Q: What does HSE06 on r²SCAN geometries give for a Ga atom (neighbours O at 1.81, 1.88 and 2.00 Å; nearest metal Ga at 2.81 Å; 3.19 Å from the defect) with the most spin in its sphere at an O vacancy holding one H (charge 0; as H on metal; the missing O was bonded to 3 Ga; nearest metals Ga at 2.1 Å, Ga at 2.3 Å, Ga at 2.5 Å, Ga at 3.2 Å and In at 3.4 Å) in amorphous ternary oxide containing indium and gallium in a mole ratio of 1 to 5 (remark: a learned potential made the glass; this form is never the stable one in HSE06)?
A: The site-projected s spin magnetisation (PAW sphere) is 0.142 electrons, the p-electron spin moment of the atom within its PAW sphere is 0.115 electrons and the d-projected spin population within the atomic PAW sphere is 0.007 electrons.

Q: What does PBEsol on r²SCAN geometries give for a single interstitial Fe atom in a-Al2O3 (net charge +2, mean of the cells) (remark: not checked against measurements; a learned potential made the glass; the glass settles at the lowest site, which raises the barrier)?
A: The migration barrier over 10 Å from the lowest-energy site is 2.54 eV.

Task: estimate the LDA on r²SCAN+rVV10 geometries result for a short-circuited Ru(0001)/ZrO2(111)/Ru(0001) capacitor with a polar Pca2_1 film (6 cation planes thick, hcp Ru strained to fit the film, abrupt single-domain model, polarization counted from cubic fluorite, with 1/2 O removed and 1/2 F added for each outermost cation at its top interface, polarized away from the top interface) (remark: not checked against measurements).
Answer: top-contact Schottky barrier for electrons minus that of the stoichiometric contact -0.21 eV

Q: What does HISS give for near-interfacial C_i defect in an a-HfO2/a-InGaZn4O7 stack (d = 1.7 Å into a-InGaZn4O7 (interface 2), coordination 3 O for charge +4 and 2 O + 1 Zn for charge +2) (remark: one site in one model; one charge is only metastable; the glass itself may hold the carrier; not converged with the cell's size; the same calculation in HSE06 missed its lab check)?
A: The E(+4/+2) − EV, with EV of amorphous InGaZn4O7 is 4.07 eV.

Task: estimate the r2SCAN result for Ga on Al's site at the Al core of the 90° Shockley partial in AlSb in F-43m (Burgers vector 1/6⟨112⟩, line along ⟨110⟩, glide plane (111), core structure: glide set, with the double-period reconstruction, one defect per 17.5 Å of line).
Answer: nearest-neighbour distance of Ga in the bulk, charge state 0 2.67 Å, Löwdin charge of Ga in the bulk, charge state 0 -0.16 e and defect-induced volume change upon relaxation in the bulk, charge 0 -1.2 Å3

Q: What does HSE06 on r²SCAN+rVV10 geometries give for BN in P6_3/mmc (layered hexagonal form, shear on (10-10) in [-12-10], remaining stress components zero) (remark: the same calculation in r2SCAN+rVV10 missed its lab check; in r2SCAN+rVV10 an instability sets in before the peak)?
A: The ideal shear strength (estimated at r2SCAN+rVV10's peak strain) is 98.2 GPa.

Task: estimate the RPBE result for silicon grain-boundary diffusion along the CSL Σ5 (310)[001] symmetric tilt boundary in face-centred cubic aluminum (remark: the same calculation in r2SCAN missed its lab check).
Answer: ΔE for moving the solute from its most stable bulk Al site to the segregation site (negative = downhill) -0.21 eV

Q: What does DD-PBE0 give for H at an interstitial site in amorphous In-Mg oxide (In:Mg = 5:1 at. ratio) (model 2 (145 atoms/cell), Fermi level at EC, reservoir ½H2) (remark: a learned potential made the glass; the activation energy is too high, to judge by measurements on In-Ga-Zn oxides)?
A: The E_form,min + E_mig (long-range), charge +1 is 0.28 eV.